When Nb2W2CN (space group P3m1) is calculated with DFT-PBEsol, the C33 is 483.8 GPa, the C44 is 131.6 GPa, the Voigt-Reuss-Hill Poisson ratio ν_VRH is 0.286, the polycrystalline longitudinal elastic wave velocity vl is 6.156 km s⁻¹, the polycrystalline shear wave velocity is 3.367 km s⁻¹ and the Debye temperature from elastic constants is 476.5 K.
When AlMoTiN (space group P-6m2) is calculated with DFT-PBEsol, the C33 is 330.3 GPa, the C44 is 122.8 GPa, the Voigt-Reuss-Hill Poisson ratio ν_VRH is 0.243, the polycrystalline longitudinal elastic wave velocity vl is 7.478 km s⁻¹, the polycrystalline shear wave velocity is 4.357 km s⁻¹ and the Debye temperature from elastic constants is 613.9 K.